B2 MgLa
functional: PBE+D3(BJ)
remark: doubtful: it includes the strain energy of another functional's geometry
formation energy: -0.10 eV/atom
experiment: formation enthalpy -5.7 kcal/mol, or -0.124 eV/atom (298 K)

HfZrS4 [P2/m]
functional: r2SCAN+D3(BJ)-ATM
formation energy: -1.88 eV/atom

Cd2Zr2P3Cl3 [C2/m]
functional: PBE+D3(BJ)
formation energy: -0.80 eV/atom

Ga2LaYO6 [R32]
functional: GGA-PBEsol
formation energy: -2.75 eV/atom

HfZrGeSiO8 [I-4]
functional: GGA-PBE
formation energy: -2.78 eV/atom

YSc5N6 [C2/m]
functional: MACE-MPA-0 (machine-learned potential)
formation energy: -1.89 eV/atom

Ca2Mg2CdCuS6 [P31m]
functional: rev-vdW-DF2
remark: doubtful: it includes the strain energy of another functional's geometry
formation energy: -1.27 eV/atom

NaLiGa2Te4 [I-4]
functional: GGA-PBEsol
formation energy: -0.54 eV/atom

In4Al4P4SbAs3 [R3m]
functional: GGA-PBE
formation energy: -0.33 eV/atom

ThCr2Si2-type BaZn2P2
functional: revPBE
remark: doubtful: it includes the strain energy of another functional's geometry
formation energy: -0.61 eV/atom

Si3GeC2 [Cc]
functional: GGA-PBEsol
formation energy: 0.10 eV/atom

Ba2CaMoO6 [Fm-3m]
functional: PW91
remark: doubtful: it includes the strain energy of another functional's geometry
formation energy: -2.84 eV/atom